Compound  Space group  System  Theory  Remark  Result
Ni₂PtZn₃Zr₃  P6̄2m  (101̄0) facet, film 6.0 angstroms in thickness  PBEsol  -  work function 3.65 eV
AgBa₂IO₆  R3̄  neutral silver-on-iodine antisite (Ag_I), 40 atoms per supercell  PBEsol  doubtful: the moment doesn't fit the electron count, so bands are partly filled on this k-mesh  calculated energy gap between occupied and unoccupied states 0.000 eV
MgNi₂Sc₃  P4/mmm  -  HSE06  doubtful: it includes the strain energy of another functional's geometry  formation enthalpy -0.37 eV/atom
AlFeHfPt  F4̄3m  (110) facet, film 10.9 angstroms in thickness  HSE06  doubtful: it includes the strain energy of another functional's geometry  surface energy per unit area 1.19 J/m2
SbYZr  I4/mmm  neutral vacant yttrium site (Va_Y), 30-atom supercell, elemental reference states  r²SCAN+SOC  doubtful: it includes the strain energy of another functional's geometry  formation enthalpy 2.72 eV
CuNi₃Pt₁₂  P4/mmm  -  HSE06  -  DOS within ~0.4 eV of E_F 0.597 states/eV per atom; spin polarisation of the electronic states near the Fermi level -2.92 %; largest local magnetic moment (spin contribution) 1.419 μ_B
Be₁₇Zr₂  R3̄m  neutral vacant zirconium site (Va_Zr), 38 atoms per supercell  LDA  -  DOS within ~0.4 eV of E_F 0.184 states/eV per atom
CeC₂ (cerium dicarbide)  -  (110) slab, around 10 angstroms thick, outermost cerium swapped out for lanthanum  HSE06  -  work function 2.39 eV